Within r²SCAN+rVV10//rev-vdW-DF2, the surface reaction MoF6_ads → MoF5_ads + F_ads on Mo(321) with 5.4 × 10¹⁴ cm⁻² of preadsorbed Al (1.11 nm² cell) (remark: the same calculation in rev-vdW-DF2 missed its lab check on clean surfaces' barriers; the top lies below the separated reactants or products) is found to have an activation barrier from the adsorbed reactant of -0.09 eV and an energy of the transition state relative to the gas-phase reactant of -4.08 eV.
Within DFT-r2SCAN, Re diffusion via vacancies in Al3Sc in #221 (on Al's site, paired with a vacancy of Al) (remark: this method missed its lab check) is found to have an activation energy of diffusion at a fixed vacancy concentration of 2.42 eV.
Within r²SCAN+rVV10//rev-vdW-DF2, the reaction Rh(Me-amd)(CO)2* → Rh(CO)2* + Me-amd* on Rh(111) precovered with 5.7 NH per nm² (1.57 nm² cell, Me-amd: N,N'-dimethylacetamidinate) (remark: the same calculation in rev-vdW-DF2 missed its lab check on clean surfaces' barriers; the barrier may be too high, as the path starts above the reactants' lowest state; the slab's lower magnetic state isn't used) is found to have an activation barrier from the adsorbed reactant of 0.38 eV and an energy of the transition state relative to the gas-phase reactant of -2.48 eV.
a bilayer of HfSSe (S-Hf-Se from the bottom) on GaSe midway between AbbA BaC and AbbA CbA stacking (sites lettered from the bottom, anions in capitals, strained to a common lattice) was studied in rev-vdW-DF2 (remark: not checked against measurements; sensitive to the choice of valence shells), where its energy relative to AbbA BaC stacking equals 6.80 meV per unit cell and its interlayer spacing between the facing atomic planes equals 3.226 Å.
Al(111) with one top-layer Al atom replaced by Zr was studied in BEEF-vdW on rescaled rev-vdW-DF2 geometries (remark: the same calculation in rev-vdW-DF2 missed its lab check on pure metals), where its substitution energy (Zr taken from solid Zr, Al returned to solid Al) equals -0.88 eV and its segregation energy (from the like site 4.7 Å deep, negative if this site is favored) equals 0.44 eV.
Within r²SCAN+rVV10//rev-vdW-DF2, the reaction Ru(cod)(CO)3* → Ru(cod)(CO)2* + CO* on Ru(0001) precovered with 7.5 CO per nm² (1.59 nm² cell, cod: 1,5-cyclooctadiene) (remark: the same calculation in rev-vdW-DF2 missed its lab check on clean surfaces' barriers; a ligand is bound by another atom than usual) is found to have an activation barrier from the adsorbed reactant of 0.04 eV.
Within ωB97M-V/C-PCM//B3LYP-D4, the aqueous oxidation of the Si-Si bond of Si(SiH3)(OH)2-SiH3 (a cluster model of silicon) by H2O2 (2 further explicit waters, etchant at 1 mol/L, multistep oxidation) (remark: this method missed its lab check; the change with temperature is unreliable) is found to have a log10 of the Eyring rate per bond in s⁻¹ (80 °C, 1 mol/L of etchant) of -2.2.
Within r²SCAN+rVV10, a neutral O atom on P's site in clean (110) face of InP (1.47 nm² cell) (remark: this method missed its lab check) is found to have a segregation energy from the sixth atomic layer to the top atomic layer (negative if favourable) of -0.75 eV, a segregation energy from the sixth atomic layer to the second atomic layer (negative if favourable) of -0.21 eV, a segregation energy from the sixth atomic layer to the third atomic layer (negative if favourable) of 0.06 eV and a segregation energy from the sixth atomic layer to the fourth atomic layer (negative if favourable) of -0.05 eV.
Within HSE06//r²SCAN+rVV10, the reaction S(g) → S(surface) on initially bare Ge(100), with buckled dimers (p(2×2)), after adsorbing 0.8 S per nm² (1.28 nm² cell) (remark: r2SCAN+rVV10 missed its lab check on metals) is found to have a mean reaction energy (from zero up to this coverage) of -3.81 eV.
Within r²SCAN with semicore states, a Ga atom (bonded to 4 O at 1.80 to 1.92 Å) (the lower in coupling of 2 such) in amorphous multicomponent oxide with In, Ga and Zn cations in a mole ratio of 2:3:1 (defect-free, quenched sample 3) (remark: such values missed their lab check; a learned potential made the glass) is found to have a quadrupole coupling C_Q of ⁷¹Ga of 20.2 MHz.
Within rev-vdW-DF2, the reaction Al(N(CH3)2)I2* → Al(N(CH3)2)I* + I* on Al/Cu-terminated η2-CuAl(001) (axes b < c < a) (remark: this method missed its lab check) is found to have an activation barrier from the adsorbed reactant of 0.31 eV and an energy of the transition state relative to the gas-phase reactant of -2.50 eV.
Within r²SCAN ΔSCF on HSE06 geometries, an O atom (bonded to 1 H at 0.96 Å, 2 Zn at 2.07 to 2.16 Å and 1 In at 2.32 Å; bonded to the added H; 2.7 Å into the amorphous InGaZnO4 from the interface) at an O vacancy with added H (charge +3; 3.0 Å into the amorphous InGaZnO4 from the interface) in a stack of amorphous SiO2 on amorphous InGaZnO4 (remark: atoms' shifts narrowly missed their lab check; one small model of the interface; includes a wider rearrangement of the stack; an unsure alignment; atoms move off their sites; the passivant doesn't stay bonded at the defect) is found to have a core-level O 1s binding-energy shift (relative to the mean line inside the amorphous InGaZnO4 without the defect) of 2.00 eV.
A substitutional Re impurity at the Ga site (ReGa) in InGaZnO4 in #10 (Ga and Zn ordered in rows, charge +2, spin 1, about Cs symmetry, nucleus: O with 1 Re at 1.86 Å, 1 Ga at 1.99 Å and 1 Zn at 2.11 Å, 1.86 Å from the atom with the most spin, mean of 2 alike) was studied in DFT-HSE06, where its isotropic ¹⁷O hyperfine coupling a equals -4.00 MHz, its axial ¹⁷O hyperfine coupling b (A∥ = a + 2b) equals -9.37 MHz, its quadrupole coupling eQVzz/h of ¹⁷O equals 6.25 MHz, its field-gradient asymmetry η equals 0.36, its net spin on the atom (in its Voronoi cell) equals 0.105 electrons and its net s spin on the atom (in its PAW sphere) equals 0.001 electrons.
Within DFT-HSE06, the C–C complex (CN–CN) in wurtzite AlN in #186 (charge +3, spin 1/2, about Cs symmetry, nucleus: Al with 3 N at 1.85 to 1.86 Å and 2 C at 2.05 to 2.30 Å, 2.05 Å from the atom with the most spin) is found to have a quadrupole coupling eQVzz/h of ²⁷Al of 12.9 MHz, a field-gradient asymmetry η of 0.19, a net spin on the atom (in its Voronoi cell) of 0.068 electrons, a net s spin on the atom (in its PAW sphere) of 0.011 electrons, a net p spin on the atom (in its PAW sphere) of 0.019 electrons and a net d spin on the atom (in its PAW sphere) of 0.011 electrons.
An O atom (bonded to 2 Ga and 1 Zn; 3.55 Å from the defect) at interstitial H (charge -1; as H on metal; nearest metals Zn at 1.6 Å, Zn at 1.8 Å, Zn at 2.9 Å, In at 3.3 Å and Ga at 3.5 Å) in amorphous In-Ga-Zn oxide (In:Ga:Zn = 1:2:1) was studied in DFT-r2SCAN (remark: such values missed their lab check; a learned potential made the glass; usually not the lowest form at this charge; includes a lasting rearrangement of the glass), where its quadrupole coupling C_Q of ¹⁷O equals 3.94 MHz and its field-gradient asymmetry η equals 0.84.
Within r²SCAN on r²SCAN+rVV10 geometries, a C atom (in C2H6O2Sb; bonded to 3 H and C) of the adsorbed product of the step O-Sb(OEt)2* + H2O → O-Sb(OH)(OEt)* + EtOH (earlier: Sb(OEt)3 binds at O-H and loses OEt as EtOH) on low-cristobalite SiO2 (101) facet terminated by single silanols at 4.9/nm² (coverage 0.61 per nm²) (remark: the product may have lower forms) is found to have a Bader charge of C (ground state) of -0.03 e.
An O atom (bonded to 3 In and 1 Ga; 2.71 Å from the defect) at an O vacancy holding one H (charge -1; as H on metal; the missing O was bonded to 2 In and 1 Ga; nearest metals Ga at 1.6 Å, In at 1.9 Å, In at 2.4 Å, In at 3.1 Å and Ga at 3.1 Å) in amorphous In-Ga-O with In:Ga = 2:1 was studied in DFT-r2SCAN (remark: such values missed their lab check; a learned potential made the glass; metals trap two of the electrons, and in HSE06 such forms are almost never as stable as charge +1; the sign means little, as η is near 1), where its quadrupole coupling C_Q of ¹⁷O equals -2.85 MHz and its field-gradient asymmetry η equals 0.91.
Within rev-vdW-DF2, an adsorbed Zr monomer on TiN(111) precovered with one monolayer of O in the positions of the next N atoms (remark: the same calculation in r2SCAN+rVV10 missed its lab check on metal adatoms; an idealized termination) is found to have an adsorption energy from the free atom (negative if bound) of -6.755 eV.
S on O's site next to Ti on Hf's site in monoclinic HfO2 in P21/c (charge 0, on the O site with 4 Hf at 2.14 to 2.25 Å, atom: Ti with 5 O at 1.82 to 2.48 Å and 1 S at 2.29 Å, part of the defect) was studied in HSE06 ΔSCF on r²SCAN geometries (remark: such values missed their lab check, which had only other elements), where its core-level Ti 2p binding-energy shift (relative to Ti on Hf's site at charge 0) equals -0.78 eV.
Within DFT-r2SCAN, the vacancy–N complex (VLa–NO) in hexagonal La2O3 (charge +2, at a 4-fold site of O, C1 symmetry, local vibrational mode: the 3rd highest of 3) (remark: its lab check passed, but had no case like this) is found to have an isotope shift of the harmonic wavenumber (¹⁵N in place of ¹⁴N at the defect's N) of -5.4 cm-1.
Within PBE0-D3(BJ)//ωB97X-D3(BJ), the protonolysis reaction TaH2Cl3(g) + H2(g) → TaH3Cl2(g) + HCl(g) (remark: the same calculation in ωB97M-V missed its lab check on activation energies; the saddle lies below the separated products) is found to have an activation enthalpy at 298 K (from separated reactants, singlet path) of 125.5 kJ/mol.
The Sc–Cl complex (ScSi–ClC) in 4H-SiC (4H polytype, charge -1, C1 symmetry) was studied in PBEsol at r²SCAN's lattice, where its bond length Cl-Si (the shortest at the defect) equals 2.210 Å.
W on Ta's site in TaN in P-62m (the lowest of the inequivalent sites, rich limits set by the pure elements or spontaneous vacancies, ignoring other compounds) was studied in DFT-r2SCAN (remark: not checked against measurements; may not be converged with the cell's size), where its solution energy (Ta-rich, W from bulk W) equals 2.00 eV and its solution energy (N-rich, W from bulk W) equals -0.70 eV.
Within DFT-r2SCAN, an O atom (bonded to 3 Ga; 2.86 Å from the defect) at an O vacancy holding one H (charge -1; as H on metal; the missing O was bonded to 1 In and 2 Ga; nearest metals Ga at 1.8 Å, Ga at 2.0 Å, In at 2.5 Å, Zn at 3.3 Å and Ga at 3.4 Å) in amorphous In-Ga-Zn oxide (In:Ga:Zn = 1:4:1) (remark: such values missed their lab check; a learned potential made the glass; it may ionize in a larger cell; metals trap two of the electrons, and in HSE06 such forms are almost never as stable as charge +1) is found to have a quadrupole coupling C_Q of ¹⁷O of 5.38 MHz and a field-gradient asymmetry η of 0.21.